Simulation summary

triclinic BrCl3Ni2 (#1)
functional: hybrid DFT (HSE06)
remark: doubtful: it includes the strain energy of another functional's geometry
ΔH_mix relative to NiCl2 (P21/c) and NiBr2 (P21/c): 2.066 meV per atom